First-principles data

a collision-limit estimate on r²SCAN-D4//PBE0-D3(BJ) run on gas-phase reaction SiH3(NEtMe) → SiH2(NEtMe) + H (remark: not checked against measurements) finished: upper bound on log10(k∞/s⁻¹) at 200 °C = -22.0, upper bound on log10(k∞/s⁻¹) at 300 °C = -15.2, upper bound on log10(k∞/s⁻¹) at 400 °C = -10.5
r2SCAN meta-GGA run on added Al atom in a-AlN, net charge +3, Fermi energy at midgap, cell average over ground-state sites (remark: not checked against measurements; a learned potential made the glass) finished: heat of solution relative to bulk Al = 0.29 eV, E_sol vs. isolated Al atom = -3.30 eV
DLPNO-CCSD(T)/CBS//B3LYP-D4 plus ωB97M-V/SMD solvation run on aqueous cleavage of the Si-O bond of Si(CH3)3-OSi(OH)3 (a cluster model of a silylated oxide or low-k film) by acid hydrolysis with H3O⁺, 3 additional explicit water molecules, 1 M etchant, direct pathway without adduct formation (remark: this method missed its lab check; the change with temperature is unreliable; probably too high, as the hydronium must stay beside the bond) finished: log10 of the per-bond transition state theory rate in s⁻¹ at 80 °C in 1 M etchant = -3.6, log10 of the per-bond transition state theory rate in s⁻¹ at 160 °C in 1 M etchant = -2.2
HSE06 on r²SCAN geometries run on amorphous In-Zn oxide (In:Zn = 1:1), O atom (bonded to 1 In and 3 Zn at 1.98 to 2.16 Å), defect-free, quenched sample 3 (remark: such values missed their lab check; a learned potential made the glass; the sign means little, as η is near 1) finished: nuclear quadrupole coupling constant C_Q of ¹⁷O = -2.34 MHz
RPBE//rev-vdW-DF2 run on the reaction CH3C(C)(CH2)NH2* → CH3C(CH2)NH2* + C* on Co(0001) finished: ETS − EIS, with the adsorbed reactant as initial state = 0.76 eV
LAK on r²SCAN geometries run on In-Ga-O in the amorphous phase (In:Ga at. ratio 1:5), O atom (bonded to 3 Ga at 1.86 to 1.89 Å), quenched structure 1, no defects (remark: such values missed their lab check; a learned potential made the glass) finished: nuclear quadrupole coupling constant C_Q of ¹⁷O = 4.67 MHz
DD-PBE0 on HSE06 geometries run on HfZrO4 (space group Pc), vacancy of Hf, polar orthorhombic phase, Hf and Zr in alternate (001) planes, charge -3, spin 1/2, about C1 symmetry, nucleus: Hf with 7 O at 2.04 to 2.26 Å, 3.21 Å from the atom with the most spin (remark: this charge is never the stable one) finished: site spin magnetisation (Voronoi-cell integration) = -0.002 electrons
ωB97X-D3(BJ) run on gaseous GeCl2I2⁻, doublet, anion of: dichlorodiiodogermane finished: zero point energy (ZPE) = 0.092 eV, lowest harmonic vibrational frequency = 38 cm^-1, ω_max (harmonic) = 363 cm^-1
B3LYP-D4/C-PCM run on reaction of H3PO4 with ZrF3–OZr(OH)3 (model compound for ZrO2) that cleaves the Zr–O linkage in aqueous solution, microsolvated by 3 extra waters, 1 mol/L etchant, metal binds the entering ligand first (remark: this method missed its lab check; the metal has fewer neighbors than in many solids, so may react far more easily than its film; the metal may hold too few waters; ωB97M-V's barriers on metals are below measured ones; forms with a further bridge, which can be much lower, were left out) finished: rise in G at 25 °C evaluated between the same two points as the ωB97M-V barrier = 46.9 kJ/mol
r²SCAN+rVV10//rev-vdW-DF2 run on CCCC* dissociation to 2 C2* on Ru(10-15) (remark: the same calculation in rev-vdW-DF2 missed its lab check) finished: ETS − EIS, with the adsorbed reactant as initial state = 0.50 eV
DFT-LDA run on silicon-doped HfO2, antipolar orthorhombic phase (Pbca), dopant concentration 6.25% of cation sites, in-plane lattice fixed to the polar phase's (111) plane at -3% biaxial strain, most stable orientation of this phase, one Hf30Si2O64 special quasirandom structure (remark: not checked against measurements) finished: shortest axis of the pseudocubic unit cell = 4.881 Å, bpc (apc ≤ bpc ≤ cpc) = 4.930 Å, long-axis lattice parameter of the pseudocubic cell = 5.106 Å
r²SCAN+rVV10 run on pristine RuAl (110) facet, C atom (bonded to H, 2 C and Ru, and to Ru of the surface; one of 2 alike) of intact adsorbed RuCp2, adsorbed at an areal density of 1.00/nm² (remark: at best metastable, as a reacted form is lower) finished: length of the C–H bond = 1.11 Å, shortest C–C bond length = 1.43 Å, length of the longest carbon–carbon bond = 1.45 Å, length of the C–Ru bond = 2.18 Å, carbon–ruthenium bond distance to the surface = 2.46 Å, height along the surface normal, measured from the adsorbate-free slab's topmost heavy atom = 2.4 Å
DFT (PBEsol) run on chlorine on oxygen's site in a stack of monoclinic HfO2(001) sandwiched between Ti3AlC(001) electrodes, d = 2.2 Å from the electrode's outermost plane, interface 1, 2 Hf + 1 Ti coordination, 7.5×10¹³ cm^-2 (remark: one site in one model; the defect moves or rebonds away from this site) finished: electron transfer to the electrode from the defect (QTAIM/Bader), number of electrons = 0.04, Bader charge on Cl = -0.93 e
r2SCAN meta-GGA run on hexagonal N1 Ta1 (space group P-6m2), freestanding (0001) thin film (t = 1.88 nm), 13-layer slab, Ta-terminated on both sides (remark: magnetic here, unlike the bulk, perhaps spuriously; functionals differ widely on its moments; another spin state competes) finished: highest atom-resolved magnetic moment = 0.21 Bohr magnetons, minimum local magnetic moment (negative if antiparallel to the largest) = 0.00 Bohr magnetons, sum of local magnetic moments per 13-atom cell = 0.44 Bohr magnetons
B2GP-PLYP-D3(BJ)//ωB97X-D3(BJ) run on FeI(CO)2⁻ + I dissociation channel of electron attachment to an isolated FeI2(CO)2 molecule (remark: not checked against measurements; a ground state's spin is unsure) finished: thermodynamic energy threshold E_thr at 0 K = -0.02 eV
transition-state theory on optB88-vdW//r²SCAN+rVV10 run on methylated a-SiO2 representing SiOCH, with surface densities of 2.8 nm⁻² for Si-CH3 and 1.4 nm⁻² for OH, pentakis(dimethylamido)tantalum adsorbed, surface cell area 1.45 nm² (remark: not checked against measurements; one patch of a glass that a learned potential made; the slab may have a lower form) finished: Arrhenius parameter Ea of molecular desorption at 250 °C = 1.10 eV, 150 °C rate constant for desorption as the intact molecule, as log10(k/s⁻¹) = 6.5, 250 °C rate constant for desorption as the intact molecule, as log10(k/s⁻¹) = 9.0, 350 °C rate constant for desorption as the intact molecule, as log10(k/s⁻¹) = 10.7, 450 °C rate constant for desorption as the intact molecule, as log10(k/s⁻¹) = 11.9
r2SCAN meta-GGA run on monoclinic ZrO2 (space group P2_1/c), chlorine dopant on an oxygen site paired with interstitial oxygen (Cl(O)–O(i)), charge +1, on the O site with 3 Zr at 2.05 to 2.16 Å, atom: Zr with 6 O at 2.03 to 2.32 Å and 1 Cl at 2.45 Å, 2.5 Å from the defect finished: ground-state Bader charge of Zr = 2.61 e, Δq_Bader(Zr) relative to the pristine bulk = -0.05 e
HSE06-D3(BJ)//r²SCAN+rVV10 run on (2×1)-reconstructed Si(100) carrying one H on every dimer atom, etch step (*Si)2SiCl2 → the surface without it + SiCl2(g) (SiCl2 leaving; once the site has reacted with 1 HCl), 1.18 nm² supercell (remark: r2SCAN+rVV10 missed its lab check on desorption) finished: ΔE to the separated products = 3.75 eV, ΔE_des of the gaseous product = 0.60 eV
r²SCAN+rVV10 run on Mo(110)-(2×1)-O (θ = 1/2, 3-fold hollow sites), surface Mo atom (bonded to O and 10 Mo, and to N of the adsorbate; 1.1 Å below the adsorbate-free surface's top heavy atom; one of 2 alike) beside intact adsorbed N2H4, adsorbed at an areal density of 0.89/nm² finished: length of the Mo–O bond = 2.14 Å, shortest Mo–Mo bond length = 2.58 Å, length of the longest molybdenum–molybdenum bond = 3.24 Å, d(Mo–N_ads) = 2.34 Å
HSE06 on r²SCAN+rVV10 geometries run on 3-layer stack of GaSe in AbbA BaaB AbbA stacking, sites labeled bottom to top, uppercase for anions and lowercase for cations (remark: not checked against measurements) finished: difference in mean electrostatic potential at the atomic sites (layer 2 minus layer 1, counted from the bottom) = 8.5 mV, difference in mean electrostatic potential at the atomic sites (layer 3 minus layer 2, counted from the bottom) = -8.5 mV
r²SCAN+rVV10 run on bare TiN(100), reaction Mo(NMe2)4 → Mo(NMe2)3* + NMe2* (Mo(NMe2)4 = tetrakis(dimethylamido)molybdenum), 1.16 nm² cell (remark: not checked against measurements) finished: reaction energy to the adsorbed products, relative to the separated reactants = -3.15 eV
r2SCAN meta-GGA run on cubic Al1 Ir1 (space group Pm-3m), iridium-on-aluminum antisite defect (Ir(Al)) finished: defect relaxation volume (216-site supercell) = 3.9 Å³, minimum interatomic distance between the defect atom and Ir = 2.66 Å, Bader charge of the Ir defect atom = -0.46 e
r²SCAN+rVV10 run on adsorbed Ir4 cluster on the basal plane of monolayer 1T-PtSe2, lowest-energy structure found, unreacted with the surface (remark: this method missed its lab check; a much lower form may have been missed; rests on an intact structure that is metastable against reacting with the surface) finished: energy gain per atom on clustering of isolated adatoms (positive if clustering is favourable) = 1.68 eV, adatom detachment energy (one atom, final state an isolated adatom) = 2.81 eV, excess energy per atom relative to the bulk metal = 3.01 eV, E_bind per atom, free-atom reference (positive = stable) = 4.56 eV, energy to split into supported clusters of 2 and 2 atoms = 3.71 eV
CCSD(T)//ωB97X-D3(BJ) run on gas-phase ion-pair dissociation e⁻ + HOBr → OH⁺ + Br⁻ + e⁻ (remark: not checked against measurements) finished: thermodynamic energy threshold E_thr at 0 K = 11.73 eV